Simulation summary

formula & space group & case & method & remark & result \\
\hline
Ge$_7$Si$_2$Sn$_5$ & R3m, no. 160 & - & HSE06 hybrid DFT & - & DOS within ~0.4 eV of E$_F$ 0.042 states/eV per atom \\
CaCuSb & P6$_3$/mmc, no. 194 & - & PBEsol+D3 & - & DOS within ~0.2 eV of E$_F$ 0.162 states/eV per atom \\
V5GaB2 & I4/mcm & - & r2SCAN meta-GGA & - & DOS within ~0.4 eV of E$_F$ 0.570 states/eV per atom \\
CoNiPdSi$_6$ & P3m1, no. 156 & neutral $\mathrm{Pd_{Co}}$, 36-atom cell, chemical potentials of the pure elements & r2SCAN meta-GGA & - & defect formation energy 1.34 eV \\
CaIn$_2$Pd$_4$ & P4$_2$/mnm, no. 136 & - & HSE06 hybrid DFT & doubtful: it includes the strain energy of another functional's geometry & formation energy -0.67 eV per atom \\
Ga7P2As5 & I-4m2 & neutral As vacancy (site 2 of 3), 28-atom cell & DFT (PBEsol) & - & computed electronic gap between occupied and empty levels 0.000 eV \\
FeGeRuTi & F$\bar{4}$3m, no. 216 & (1 1 0)-oriented surface, film thickness 6.2 Å & r2SCAN+rVV10 & doubtful & work function 4.55 eV \\
PdNi4 & C2/m & - & MEAM (force field) & - & bulk modulus B$_0$ 187 GPa \\
NbGe$_2$ (niobium digermanide) & P3$_2$12, no. 153 & $\mathrm{Bi_{Ge}}$, substitution level 1/18 & r2SCAN meta-GGA & - & DOS within ~0.4 eV of E$_F$ 0.344 states/eV per atom \\
Zr2TaSe6 & R-3 & sheet, 1 layer & r2SCAN+D3(BJ) & doubtful: the average over energy may be far from the value at the Fermi level itself, and can even change the other way & DOS within ~0.2 eV of E$_F$ 0.434 states/eV per atom \\
AuCu$_2$Zn & P4/mmm, no. 123 & neutral $\mathrm{Au_{Cu}}$, 32-atom cell, chemical potentials of the pure elements & r2SCAN+SOC & - & defect formation energy 0.08 eV \\
ordered Hf$_{0.5}$Zr$_{0.5}$N & P$\bar{6}$m2, no. 187 & neutral $\mathrm{V_{Hf}}$, 48-atom cell, chemical potentials of the pure elements & DFT (PBEsol) & - & defect formation energy 4.34 eV \\
Mo$_3$NbTi$_2$ & Amm2, no. 38 & (0 1 0)-oriented surface, film thickness 8.7 Å & HISS & - & computed band gap 0.00 eV \\
AlBaHSn & P3m1, no. 156 & (11$\bar{2}$0)-oriented surface, film thickness 4.6 Å & HSE06 hybrid DFT & - & computed band gap 0.81 eV \\
SrCaAu2Sn2 & P-3m1 & - & HSE06 hybrid DFT & - & DOS within ~0.2 eV of E$_F$ 0.238 states/eV per atom \\
Ge$_3$PS$_4$Y$_8$ & R$\bar{3}$m, no. 166 & neutral $\mathrm{P_{i}}$, 32-atom cell, chemical potentials of the pure elements & r2SCAN meta-GGA & - & defect formation energy 1.24 eV \\
S$_2$Se$_4$TiZr$_2$ & P3m1, no. 156 & $\mathrm{Nb_{Zr}}$ (next to 6 Se), substitution level 1/8 & r2SCAN+D3(BJ) & - & lattice parameter along the a axis 3.642 Å; unit-cell edge length c 18.03 Å; average distance from the dopant site to its 6 nearest neighbors 2.609 Å; volumetric strain based on volume per atom -1.632 % \\
ordered TiNiGe$_{0.5}$Si$_{0.5}$ & Pmc2$_1$, no. 26 & (1 1 0)-oriented surface, film thickness 9.7 Å & r2SCAN+rVV10 & - & surface energy γ 3.01 J m⁻² \\
AuCa$_2$Ge$_2$ & C2/m, no. 12 & $\mathrm{Sr_{Ca}}$ (11-fold site), substitution level 1/12 & DFT (PBEsol) & - & ΔE$_{sub}$ 0.20 eV \\
PtRu$_2$Sc$_3$ & P$\bar{3}$m1, no. 164 & neutral $\mathrm{V_{Sc}}$ (next to 4 Pt and 4 Ru), 36-atom cell, chemical potentials of the pure elements & MACE-MPA-0 (machine-learned potential) & - & defect formation energy 3.96 eV \\
Mo$_{13}$W$_2$ & P$\bar{1}$, no. 2 & (0 1 0)-oriented surface, film thickness 12.8 Å & EAM (force field) & doubtful: a label or description may not fit the structure that was computed & surface energy γ 2.53 J m⁻² \\
Ga$_2$YZn$_4$ & Cmmm, no. 65 & (1 1 0)-oriented surface, film thickness 3.9 Å & DFT-LDA & doubtful & work function 4.21 eV \\
BiSc$_5$ & Cmmm, no. 65 & (1 0 0)-oriented surface, film thickness 4.5 Å & DFT-LDA & - & work function 2.73 eV \\
CsSrBr$_3$ (cesium strontium bromide) & R3c, no. 161 & (11$\bar{2}$0)-oriented surface, film thickness 12.5 Å & SCAN+rVV10 & - & computed band gap 4.75 eV \\